First-principles data

anatase polymorph of TiO2 with substitution of 1 Ti by Sb and 1 O by N in every 8 formula units, energetically preferred among the configurations studied, no residual stress, space group No. 8 (Cm), a ≤ b (ideal anatase host axes), monodomain at 0 K with strain held fixed; r²SCAN+rVV10 with PBEsol's Born charges and ε∞ (remark: this method missed its lab check); mean static relative permittivity: 41.1; static dielectric constant along a: 48.5; static relative permittivity along the b axis: 49.7; c-axis static κ: 25.2
O interstitial defect in a low-density amorphous InGaZnO4 network (4.75 g cm⁻³), at a site where it rests at charge 0 as a peroxide ion, with O bonded to Ga at 1.84 Å, and O bonded to Zn at 1.90 Å, In at 2.18 Å, Fermi level at the conduction band minimum, against ½O2; DD-PBE0 (remark: a learned potential made the glass; not checked against measurements, and a related check on crystals missed; a single hole may be bound too weakly; one site in one model); energy required to form the defect in charge state -1: -0.47 eV
cyclo[CH(SiH3)CHCHCHCH] adsorbed on Si-terminated Mo3Si(110); r²SCAN+rVV10//rev-vdW-DF2 (remark: the same calculation in rev-vdW-DF2 missed its lab check on binding energies); free energy of adsorption with harmonic vibrational contributions at 200 °C and 10 Pa: -0.70 eV; free energy of adsorption with harmonic vibrational contributions at 300 °C and 10 Pa: -0.39 eV; free energy of adsorption with harmonic vibrational contributions at 400 °C and 10 Pa: -0.08 eV
rutile (titania), nearest-neighbor V_{O}–Al_{Ti} pair, charge +2, spin 1/2, about C1 symmetry, nucleus: O with 3 Ti at 1.89 to 2.01 Å, 2.8 Å from the atom with the most spin, mean of 2 alike; PBEsol on HSE06 geometries; ¹⁷O isotropic hyperfine coupling constant: -2.84 MHz; ¹⁷O axial hyperfine parameter b with A∥ = a + 2b: -4.45 MHz; ¹⁷O CQ: 0.98 MHz; ∫(ρ↑ − ρ↓) dV over the atom's Voronoi cell: 0.027 electrons
surface reaction Me-amd(ads) + H2O(ads) → HMe-amd(ads) + OH(ads) on Cu(111), HMe-amd: N,N'-dimethylacetamidine, Me-amd: N,N'-dimethylacetamidinate; r²SCAN+rVV10//rev-vdW-DF2 (remark: not checked against measurements); energy of reaction with all species adsorbed separately: -0.09 eV
gaseous InCl3(OMe2)⁻, doublet, anion of: trichloro(dimethyl ether)indium; ωB97X-D3(BJ); zero-point vibrational energy (ZPVE): 2.305 eV
reaction Rh(MeCp)(chd)* → Rh(chd)* + (MeCp)* on Rh(111), chd: 1,3-cyclohexadiene; optB88-vdW//rev-vdW-DF2 (remark: the same calculation in rev-vdW-DF2 missed its lab check; the path may rise further; only an estimate, as no saddle converged); activation energy (Ea) relative to the adsorbed reactant state: 0.34 eV; TS energy vs. gas-phase reactant: -1.03 eV
CH3CH surface species on an MoSi2(112) slab (tetragonal, Si-terminated); rev-vdW-DF2; d(C_ads–Si_surf), shortest: 1.91 Å; C–H bond length in the adsorbate: 1.10 Å; internal C-C bond length of the adsorbate: 1.52 Å
gaseous MoMe(CO)2⁻, triplet, anion of: dicarbonyl(methyl)molybdenum; ωB97X-D3(BJ) (remark: a ground state's spin is unsure); zero-point vibrational energy (ZPVE): 1.333 eV
[Al(H2O)6]³⁺(aq) + C4H4O4²⁻(aq) ⇌ [Al(C4H4O4)(H2O)5]⁺(aq) + H2O, ligand, in any protonation state: succinate; r²SCAN-D4/SMD//B3LYP-D4 with 12 explicit outer waters (remark: the same calculation in ωB97M-V/SMD missed its lab check; the method's mean absolute error on like measurements is 1.9 log units); log10 of the association constant at 25 °C: 5.9
solution equilibrium [Hf(HO2)(O2)(OH)3(H2O)]^2- + H2O2 <=> [Hf(HO2)2(O2)(OH)2]^2- + 2 H2O with water as the solvent, ligand, in any protonation state: peroxide; DLPNO-CCSD(T)/CBS//B3LYP-D4 plus ωB97M-V/SMD solvation with no outer waters (remark: not checked against measurements, and ωB97M-V/SMD's mean absolute error on binding constants is 8.1 log units); logarithm of the equilibrium constant (log_10 K) at 25 °C: 4.6
amorphous In-Ga-Zn oxide (In:Ga:Zn = 3:1:1), O atom (of a hydroxyl; neighbours In at 2.13 Å (which has 6 O), In at 2.35 Å (6 O), In at 2.63 Å (6 O); H at 0.991 Å; 0.99 Å from the defect) at an O vacancy holding two H (charge +2; as one H on metal and a hydroxyl; the missing O was bonded to 3 In; nearest metals In at 1.8 Å, In at 2.5 Å, In at 2.7 Å, Zn at 3.3 Å and In at 3.5 Å); LAK on r²SCAN geometries (remark: such values missed their lab check; a learned potential made the glass; the sign means little, as η is near 1); ¹⁷O quadrupolar coupling constant C_Q: -4.93 MHz; EFG tensor asymmetry: 0.85
V_O + S near the interface of a-SiO2 on a-InGaZnO4 (model 2), depth in a-InGaZnO4 = 1.3 Å, relative to interface 2; HISS (remark: one site in one model; a metastable level in HSE06; includes a wider rearrangement of the stack; its depth differs with its charge; the same calculation in HSE06 missed its lab check); thermodynamic charge-state transition energy (+3/+2) measured from the valence band top of amorphous InGaZnO4: 1.58 eV
(0001)-oriented β-Si3N4 with 6.0 NH2 and 6.0 NH surface species per nm², band of the symmetric N-H stretch of NH2 bonded to Si (one mode per cell) at the reacting site before the step N-HfCl3* + NH3 → N-HfCl2(NH2)* + HCl (earlier: HfCl4 binds at N-H and loses Cl as HCl), cell area 1.5 nm²; r²SCAN+rVV10 (remark: such values missed their lab check in r2SCAN+rVV10); harmonic vibrational wavenumber ν̃: 3549 1/cm; Morse-corrected vibrational frequency: 3392 1/cm; harmonic frequency with H replaced by D: 2568 1/cm
m-hafnium dioxide, nearest-neighbor V_{O}–La_{Hf} pair, charge -2, spin 1/2, on the O site with 3 Hf at a mean 2.08 Å, about C1 symmetry, nucleus: O with 4 Hf at 2.14 to 2.23 Å, 2.2 Å from the atom with the most spin; r²SCAN on HSE06 geometries; ¹⁷O CQ: 0.27 MHz; ∫(ρ↑ − ρ↓) dV over the atom's Voronoi cell: 0.055 electrons
vapor-phase As(NH2) splitting into one arsenic atom and NH2; PBE0-D3(BJ)//ωB97X-D3(BJ) (remark: not checked against measurements; a ground state's spin is unsure); energy required to break the bond at T = 0 K: 2.64 eV